Compound	Case	Functional	Remark	Result
isolated neutral H–Sc atom pair	for the lowest state found, signed by the polarity of the scandium end	scalar-relativistic r2SCAN	-	dipole moment with the atoms 0.25 Å apart 0.10 D; dipole moment with the atoms 0.3 Å apart 0.04 D; dipole moment with the atoms 0.35 Å apart 0.09 D; dipole moment with the atoms 0.4 Å apart 0.74 D; dipole moment with the atoms 0.45 Å apart 0.85 D; dipole moment with the atoms 0.5 Å apart 0.98 D
amorphous Ga-Zn oxide (Ga:Zn = 5:1)	Ga atom (neighbours O at 1.90, 1.90, 1.94, 1.95 and 2.00 Å; nearest metal Ga at 2.98 Å; 4.97 Å from the defect) at an O vacancy (charge +1; the missing O was bonded to 1 Ga and 2 Zn; nearest metals Ga at 1.9 Å, Zn at 2.3 Å, Zn at 2.5 Å, Ga at 3.3 Å and Ga at 3.5 Å)	r²SCAN	not checked against measurements; a learned potential made the glass; this method's Ga and In couplings were 30 to 70% too small in two measured radicals; the isotropic part lacks core polarization; this form is never the stable one in HSE06	isotropic ⁶⁹Ga hyperfine interaction A_iso 80.0 MHz; smallest-magnitude principal value of the ⁶⁹Ga hyperfine tensor 77.6 MHz; principal ⁶⁹Ga hyperfine coupling constant of intermediate magnitude 77.9 MHz; ⁶⁹Ga hyperfine coupling Azz (largest-magnitude principal value) 84.5 MHz
Si(100)-(2×1):F with one F on each dimer atom	etch step (*Si)2(*SiF)Si• + CCl4(g) → (*Si)2(*SiF)SiCl + CCl3(g) (the dangling bond taking Cl from CCl4), 1.18 nm² surface cell	RPBE//r2SCAN+rVV10	not checked against measurements	adsorption energy before reaction (negative if bound) 0.27 eV; net reaction energy including product desorption, relative to the separated reactants -1.19 eV; energy of the adsorbed product state with respect to the separated reactants -1.07 eV; ΔE_des of the gaseous product -0.12 eV
bixbyite indium oxide	S replacing O, charge +3, spin 1/2, about C1 symmetry, nucleus: In with 5 O at 2.07 to 2.25 Å and 1 S at 2.63 Å, 2.63 Å from the atom with the most spin	DD-PBE0 on HSE06 geometries	this charge is never the stable one	CQ(¹¹⁵In) 234 MHz; N↑ − N↓ in the atom's Voronoi cell -0.001 electrons